Computed values

Crystal & Space group & Theory & Result \\
\hline
Ag9Zn2Ga & P4/mmm & r2SCAN & plasma frequency 7.69 eV; rms Fermi velocity 11.6 ×10⁵ m/s; resistivity times mean free path 10.0 ×10⁻¹⁶ Ω m²; lowest plasma frequency 7.41 eV; highest plasma frequency 7.83 eV; resistivity times mean free path along best axis 9.62 ×10⁻¹⁶ Ω m² \\
Ta3Nb2B6 & Cmmm & r2SCAN & plasma frequency 5.15 eV; rms Fermi velocity 6.50 ×10⁵ m/s; resistivity times mean free path 12.7 ×10⁻¹⁶ Ω m²; lowest plasma frequency 4.90 eV; highest plasma frequency 5.42 eV; resistivity times mean free path along best axis 11.4 ×10⁻¹⁶ Ω m² \\
orthorhombic Ni$_{5}$Sn$_{2}$Sr & Immm & r2SCAN & plasma frequency 3.41 eV; rms Fermi velocity 2.93 ×10⁵ m/s; resistivity times mean free path 14.1 ×10⁻¹⁶ Ω m²; lowest plasma frequency 3.15 eV; highest plasma frequency 3.87 eV; resistivity times mean free path along best axis 11.6 ×10⁻¹⁶ Ω m² \\
rhombohedral Ag$_{2}$Au$_{4}$CaGe & R$\bar{3}$m & r2SCAN & plasma frequency 5.28 eV; rms Fermi velocity 8.87 ×10⁵ m/s; resistivity times mean free path 16.5 ×10⁻¹⁶ Ω m²; lowest plasma frequency 5.12 eV; highest plasma frequency 5.59 eV; resistivity times mean free path along best axis 14.1 ×10⁻¹⁶ Ω m² \\
La6Ge2PTe3 & C2/m & r2SCAN+rVV10 & plasma frequency 2.54 eV; rms Fermi velocity 5.74 ×10⁵ m/s; resistivity times mean free path 44.7 ×10⁻¹⁶ Ω m²; lowest plasma frequency 2.18 eV; highest plasma frequency 2.83 eV; resistivity times mean free path along best axis 37.5 ×10⁻¹⁶ Ω m² \\
SrLaPt2 & P4/mmm & r2SCAN & plasma frequency 4.79 eV; rms Fermi velocity 7.40 ×10⁵ m/s; resistivity times mean free path 16.8 ×10⁻¹⁶ Ω m²; lowest plasma frequency 4.71 eV; highest plasma frequency 4.83 eV; resistivity times mean free path along best axis 16.6 ×10⁻¹⁶ Ω m² \\
Sr5Au2N2 & C2/m & r2SCAN+rVV10 & plasma frequency 1.77 eV; rms Fermi velocity 3.31 ×10⁵ m/s; resistivity times mean free path 57.8 ×10⁻¹⁶ Ω m²; lowest plasma frequency 1.49 eV; highest plasma frequency 2.17 eV; resistivity times mean free path along best axis 37.2 ×10⁻¹⁶ Ω m² \\
Ag6Al & R-3 & r2SCAN & plasma frequency 7.97 eV; rms Fermi velocity 12.4 ×10⁵ m/s; resistivity times mean free path 9.88 ×10⁻¹⁶ Ω m²; lowest plasma frequency 7.53 eV; highest plasma frequency 8.18 eV; resistivity times mean free path along best axis 9.40 ×10⁻¹⁶ Ω m² \\
orthorhombic Co$_{7}$Ni$_{3}$ & Amm2 & r2SCAN & plasma frequency 6.58 eV; rms Fermi velocity 4.95 ×10⁵ m/s; resistivity times mean free path 7.69 ×10⁻¹⁶ Ω m²; lowest plasma frequency 6.47 eV; highest plasma frequency 6.69 eV; resistivity times mean free path along best axis 7.10 ×10⁻¹⁶ Ω m² \\
HfRhPt6 & P4/mmm & r2SCAN & plasma frequency 4.51 eV; rms Fermi velocity 3.78 ×10⁵ m/s; resistivity times mean free path 10.7 ×10⁻¹⁶ Ω m²; lowest plasma frequency 4.30 eV; highest plasma frequency 4.61 eV; resistivity times mean free path along best axis 10.5 ×10⁻¹⁶ Ω m² \\
hexagonal LiPbYb & P$\bar{6}$m2 & r2SCAN & plasma frequency 1.28 eV; rms Fermi velocity 0.99 ×10⁵ m/s; resistivity times mean free path 49.5 ×10⁻¹⁶ Ω m²; lowest plasma frequency 1.00 eV; highest plasma frequency 1.40 eV; resistivity times mean free path along best axis 40.3 ×10⁻¹⁶ Ω m² \\
cubic Bi$_{6}$Rh$_{7}$Y$_{4}$ & Im$\bar{3}$m & r2SCAN & plasma frequency 2.71 eV; rms Fermi velocity 3.62 ×10⁵ m/s; resistivity times mean free path 24.7 ×10⁻¹⁶ Ω m² \\
trigonal B$_{2}$Ca$_{3}$Pt$_{9}$Si & P$\bar{3}$m1 & r2SCAN & plasma frequency 3.47 eV; rms Fermi velocity 5.40 ×10⁵ m/s; resistivity times mean free path 23.6 ×10⁻¹⁶ Ω m²; lowest plasma frequency 3.36 eV; highest plasma frequency 3.67 eV; resistivity times mean free path along best axis 22.9 ×10⁻¹⁶ Ω m² \\
orthorhombic GaLa$_{6}$Mg$_{5}$ & Cmmm & r2SCAN & plasma frequency 2.30 eV; rms Fermi velocity 2.51 ×10⁵ m/s; resistivity times mean free path 25.8 ×10⁻¹⁶ Ω m²; lowest plasma frequency 1.86 eV; highest plasma frequency 2.80 eV; resistivity times mean free path along best axis 20.1 ×10⁻¹⁶ Ω m² \\
orthorhombic Se$_{4}$Sn$_{2}$Sr & Cmcm & r2SCAN+rVV10 & plasma frequency 1.48 eV; rms Fermi velocity 3.15 ×10⁵ m/s; resistivity times mean free path 77.7 ×10⁻¹⁶ Ω m²; lowest plasma frequency 0.72 eV; highest plasma frequency 1.84 eV; resistivity times mean free path along best axis 51.1 ×10⁻¹⁶ Ω m² \\
trigonal Ag$_{3}$MgSc$_{2}$ & P$\bar{3}$m1 & r2SCAN & plasma frequency 3.73 eV; rms Fermi velocity 4.05 ×10⁵ m/s; resistivity times mean free path 15.5 ×10⁻¹⁶ Ω m²; lowest plasma frequency 3.70 eV; highest plasma frequency 3.79 eV; resistivity times mean free path along best axis 15.4 ×10⁻¹⁶ Ω m² \\
Nb14RhZn & Cmmm & r2SCAN & plasma frequency 4.79 eV; rms Fermi velocity 4.28 ×10⁵ m/s; resistivity times mean free path 9.83 ×10⁻¹⁶ Ω m²; lowest plasma frequency 4.10 eV; highest plasma frequency 5.83 eV; resistivity times mean free path along best axis 6.73 ×10⁻¹⁶ Ω m² \\
tetragonal AgGa$_{2}$SrZn & I$\bar{4}$m2 & r2SCAN & plasma frequency 5.66 eV; rms Fermi velocity 7.57 ×10⁵ m/s; resistivity times mean free path 12.6 ×10⁻¹⁶ Ω m²; lowest plasma frequency 5.34 eV; highest plasma frequency 6.26 eV; resistivity times mean free path along best axis 11.9 ×10⁻¹⁶ Ω m² \\
trigonal GeInLa & P3m1 & r2SCAN & plasma frequency 1.90 eV; rms Fermi velocity 4.94 ×10⁵ m/s; resistivity times mean free path 73.9 ×10⁻¹⁶ Ω m²; lowest plasma frequency 1.72 eV; highest plasma frequency 1.98 eV; resistivity times mean free path along best axis 71.7 ×10⁻¹⁶ Ω m² \\
LaPd4Ga2 & P42/mnm & r2SCAN & plasma frequency 3.91 eV; rms Fermi velocity 5.20 ×10⁵ m/s; resistivity times mean free path 17.5 ×10⁻¹⁶ Ω m²; lowest plasma frequency 3.22 eV; highest plasma frequency 5.02 eV; resistivity times mean free path along best axis 11.0 ×10⁻¹⁶ Ω m² \\
CrMo2Te4Se2 & R3m & r2SCAN+rVV10 & plasma frequency 1.41 eV; rms Fermi velocity 2.77 ×10⁵ m/s; resistivity times mean free path 74.3 ×10⁻¹⁶ Ω m²; lowest plasma frequency 0.22 eV; highest plasma frequency 1.72 eV; resistivity times mean free path along best axis 50.0 ×10⁻¹⁶ Ω m² \\
monoclinic MnNa$_{2}$NpTe$_{4}$ & P2/m & r2SCAN+rVV10 & plasma frequency 1.65 eV; rms Fermi velocity 2.97 ×10⁵ m/s; resistivity times mean free path 58.6 ×10⁻¹⁶ Ω m²; lowest plasma frequency 0.84 eV; highest plasma frequency 2.22 eV; resistivity times mean free path along best axis 38.3 ×10⁻¹⁶ Ω m² \\
tetragonal Al$_{5}$LaNi & P4/mmm & r2SCAN & plasma frequency 4.99 eV; rms Fermi velocity 6.85 ×10⁵ m/s; resistivity times mean free path 15.0 ×10⁻¹⁶ Ω m²; lowest plasma frequency 3.51 eV; highest plasma frequency 5.58 eV; resistivity times mean free path along best axis 12.6 ×10⁻¹⁶ Ω m² \\
inverse perovskite InNSc$_{3}$ & - & r2SCAN & plasma frequency 2.96 eV; rms Fermi velocity 3.54 ×10⁵ m/s; resistivity times mean free path 19.9 ×10⁻¹⁶ Ω m² \\
trigonal CuPd$_{4}$Pt$_{7}$ & P$\bar{3}$m1 & r2SCAN & plasma frequency 6.55 eV; rms Fermi velocity 3.89 ×10⁵ m/s; resistivity times mean free path 5.60 ×10⁻¹⁶ Ω m²; lowest plasma frequency 4.77 eV; highest plasma frequency 7.28 eV; resistivity times mean free path along best axis 4.46 ×10⁻¹⁶ Ω m² \\
Sr4AgAu & P4/mmm & r2SCAN & plasma frequency 2.94 eV; rms Fermi velocity 3.96 ×10⁵ m/s; resistivity times mean free path 25.2 ×10⁻¹⁶ Ω m²; lowest plasma frequency 2.81 eV; highest plasma frequency 3.17 eV; resistivity times mean free path along best axis 22.6 ×10⁻¹⁶ Ω m² \\
trigonal LiPd$_{2}$Sn$_{2}$ & P$\bar{3}$m1 & r2SCAN & plasma frequency 5.59 eV; rms Fermi velocity 9.41 ×10⁵ m/s; resistivity times mean free path 15.1 ×10⁻¹⁶ Ω m²; lowest plasma frequency 5.30 eV; highest plasma frequency 6.12 eV; resistivity times mean free path along best axis 12.8 ×10⁻¹⁶ Ω m² \\
monoclinic Au$_{4}$Ba$_{7}$P & Cm & r2SCAN & plasma frequency 1.46 eV; rms Fermi velocity 2.05 ×10⁵ m/s; resistivity times mean free path 50.5 ×10⁻¹⁶ Ω m²; lowest plasma frequency 1.05 eV; highest plasma frequency 1.64 eV; resistivity times mean free path along best axis 40.7 ×10⁻¹⁶ Ω m² \\
hexagonal niobium arsenide (NbAs) & P6$_{3}$/mmc & r2SCAN & plasma frequency 3.02 eV; rms Fermi velocity 3.51 ×10⁵ m/s; resistivity times mean free path 22.1 ×10⁻¹⁶ Ω m²; lowest plasma frequency 2.97 eV; highest plasma frequency 3.11 eV; resistivity times mean free path along best axis 21.8 ×10⁻¹⁶ Ω m² \\
tetragonal RuZn$_{8}$ & I4/mmm & r2SCAN & plasma frequency 5.60 eV; rms Fermi velocity 7.28 ×10⁵ m/s; resistivity times mean free path 12.6 ×10⁻¹⁶ Ω m²; lowest plasma frequency 5.35 eV; highest plasma frequency 6.07 eV; resistivity times mean free path along best axis 12.1 ×10⁻¹⁶ Ω m² \\
TaVFe2 & P4/mmm & r2SCAN & plasma frequency 4.77 eV; rms Fermi velocity 3.72 ×10⁵ m/s; resistivity times mean free path 8.87 ×10⁻¹⁶ Ω m²; lowest plasma frequency 4.31 eV; highest plasma frequency 4.98 eV; resistivity times mean free path along best axis 8.14 ×10⁻¹⁶ Ω m² \\
monoclinic Au$_{2}$Sc$_{3}$Zn$_{4}$ & C2/m & r2SCAN & plasma frequency 4.39 eV; rms Fermi velocity 5.34 ×10⁵ m/s; resistivity times mean free path 14.5 ×10⁻¹⁶ Ω m²; lowest plasma frequency 3.57 eV; highest plasma frequency 5.36 eV; resistivity times mean free path along best axis 9.91 ×10⁻¹⁶ Ω m² \\